First-principles data

With HSE06 ΔSCF on r²SCAN geometries, we obtain for an O atom (neighbours Ga at 1.86 Å (which has 4 O), Ga at 1.88 Å (4 O), In at 2.16 Å (5 O)) in low-density a-InGaZnO₄ (ρ = 4.75 g/cm³) (defect-free, melt-quenched sample 2) (remark: not checked against measurements; a learned potential made the glass) a core-level O 1s binding-energy shift (relative to its element's mean in the defect-free film) of 0.58 eV.

Calculations on the etch step (*Si)SiF3 + HCl(g) → *SiH + SiClF3(g) (HCl breaking the last Si-Si back bond; once the site has reacted with 2 F2) on F-terminated Si(100)-(2×1) (one F per dimer atom) (cell area 1.18 nm²) with HSE06-D3(BJ)//r²SCAN+rVV10 with a CCSD(T) cluster correction (remark: r2SCAN+rVV10 missed its lab check on barriers) yield an activation barrier (from the adsorbed state) of 2.03 eV, a transition-state energy (relative to the separated reactants) of 1.90 eV and an overall barrier (largest rise from any state to a later one, desorption included) of 2.03 eV.

Calculations on gaseous H2SO4⁻ (doublet, in loosely held pieces, anion of: sulfuric acid) with ωB97X-D3(BJ) yield a shortest S-O distance of 1.468 Å and a shortest O-H distance of 0.969 Å.

With hybrid DFT (HSE06), we obtain for Al replacing Ti in antiferrodistortive strontium titanium oxide (charge +1, spin 1, about C1 symmetry, nucleus: O with 2 Ti at 1.96 Å and 2 Sr at 2.62 to 2.71 Å, 2.71 Å from the atom with the most spin, mean of 2 alike) (remark: some of the distortion may be the host's own) an isotropic ¹⁷O hyperfine coupling a of -4.80 MHz, an axial ¹⁷O hyperfine coupling b (A∥ = a + 2b) of -5.14 MHz, a quadrupole coupling eQVzz/h of ¹⁷O of -1.59 MHz, a field-gradient asymmetry η of 0.82, a net spin on the atom (in its Voronoi cell) of 0.059 electrons and a net s spin on the atom (in its PAW sphere) of 0.002 electrons.